First-principles data

crystal	space group	functional	remark	calculated band gap [eV]
Mg5Se4Te	R3m, rhombohedral	HSE06+D3	-	1.95
AlBr3Nd3	Pm-3m, cubic	r2SCAN+rVV10	4f levels left out	0.00
B3Cu2LiS6	I-42d, tetragonal	r2SCAN+rVV10	-	1.94
BC3Cu4N2	P3m1, trigonal	r2SCAN+rVV10	-	0.00
Ti2WO7	C2/m	r2SCAN+U	-	1.23
TeSO5	P-1	r2SCAN+rVV10	-	3.97
AuInSe2	I-42m, tetragonal	HSEsol	-	2.45
O8S2Si	Pnnm, orthorhombic	HSE	-	6.34
Ag4CdGe2S7	Cc	HSE	-	1.86
CLa11Ru36Si23Y	Amm2, orthorhombic	r²SCAN	-	0.00
Hg36O38	C2, monoclinic	HSE	-	2.99
Bi2CdSe4	Fd-3m, cubic	HSE	-	0.97